First-principles data

| Compound | Space group | System | Method | Remark | E_vac − E_VBM [eV] |
|---|---|---|---|---|---|
| (001)-oriented Ba2Se3 surface | P-1 | slab thickness = 19.5 Å | DFT (PBEsol) | - | 3.9 |
| Al4AsSb3 | P3m1 | (11-20) surface, 10.6 Å film | HSEsol | - | 5.4 |
| (010)-oriented AlBiCa2O6 surface | P2_1/c | slab thickness = 11.1 Å | DFT-LDA | - | 6.3 |
| Tl2HSBr | P21/m | (100) surface, 12.0 Å film | DFT-LDA | - | 5.1 |
| (110)-oriented O4TiW surface | Pmc2_1 | slab thickness = 3.6 Å | r2SCAN+rVV10 | - | 5.0 |
| (11-20)-oriented Cs3F6Ga surface | R-3 | slab thickness = 13.4 Å | HSE06 hybrid DFT | - | 8.2 |
| (010)-oriented AsCs2Tl surface | P2_1/m | slab thickness = 5.0 Å | WC | - | 1.5 |
| (11-20)-oriented Cd3S2Te surface | P3m1 | slab thickness = 4.3 Å | r2SCAN+rVV10 | - | 6.0 |
| (110)-oriented Ag2Cu3F8 surface | C2/m | slab thickness = 5.1 Å | HSE12s | - | 7.9 |
| GeInSbTe4 | R3m | two-dimensional structure, layer count 2 | rev-vdW-DF2 | doubtful | 4.7 |
| BrClZr | R3m | two-dimensional structure, layer count 2 | DFT-LDA | doubtful | 4.3 |
| At2Br | - | two-dimensional structure | HSE12s | doubtful: it relaxed to a cell whose proportions differ from the given one's by over 8% | 6.8 |